Calculated properties

Crystal & Case & Functional & Remark & Result \\
\hline
substitutional S at a top-layer Si site of Co/Si-terminated CoSi(100) & S shifts off the site during geometry optimization & rev-vdW-DF2 & - & height of S relative to the top atomic plane of the clean surface 0.80 Å; S displacement from the ideal lattice site 1.15 Å; nearest S–Co separation 2.14 Å; Bader charge on S -0.48 e; maximum displacement of the host atoms 0.18 Å \\
single S-for-Ru substitution 4.3 Å under the terminating Al plane of RuAl(100) & - & rev-vdW-DF2 & - & height of S relative to the top atomic plane of the clean surface -4.65 Å; S displacement from the ideal lattice site 0.56 Å; nearest S–Al separation 2.32 Å; nearest S–Ru separation 2.54 Å; Bader charge on S -1.15 e; maximum displacement of the host atoms 0.29 Å \\
single S-for-Ir substitution 0.8 Å under the terminating Si plane of IrSi(011) & lattice parameters b < a < c, S moves off the lattice site on relaxation & rev-vdW-DF2 & - & height of S relative to the top atomic plane of the clean surface 0.98 Å; S displacement from the ideal lattice site 2.03 Å; nearest S–Si separation 2.22 Å; nearest S–Ir separation 2.37 Å; Bader charge on S -0.75 e; maximum displacement of the host atoms 0.27 Å \\
S_Ni in the outermost plane of δ-Ni2Si(100) (Ni termination) & lattice parameters b < a < c, S moves off the lattice site on relaxation & rev-vdW-DF2 & run without spin, though it may be magnetic; metastable, as the impurity lies lower away from the site & height of S relative to the top atomic plane of the clean surface 0.95 Å; S displacement from the ideal lattice site 2.08 Å; nearest S–Ni separation 2.18 Å; nearest S–Si separation 2.19 Å; Bader charge on S -0.79 e; maximum displacement of the host atoms 0.33 Å \\
S_W in W(110) (site depth 2.2 Å) & - & rev-vdW-DF2 & - & height of S relative to the top atomic plane of the clean surface -1.75 Å; S displacement from the ideal lattice site 0.46 Å; nearest S–W separation 2.39 Å; Bader charge on S -0.85 e; maximum displacement of the host atoms 0.09 Å \\
substitutional S (Si site, 4.2 Å deep) in Si-terminated RhSi(011) (MnP prototype) & b < a < c setting & rev-vdW-DF2 & run without spin, though it may be magnetic & height of S relative to the top atomic plane of the clean surface -4.21 Å; S displacement from the ideal lattice site 0.14 Å; nearest S–Rh separation 2.40 Å; nearest S–Si separation 2.77 Å; Bader charge on S -0.40 e; maximum displacement of the host atoms 0.19 Å \\
substitutional S at a top-layer Al site of the Al/Co-terminated CoAl(110) surface & - & rev-vdW-DF2 & - & height of S relative to the top atomic plane of the clean surface -0.12 Å; S displacement from the ideal lattice site 0.12 Å; nearest S–Co separation 2.32 Å; Bader charge on S -0.71 e; maximum displacement of the host atoms 0.15 Å \\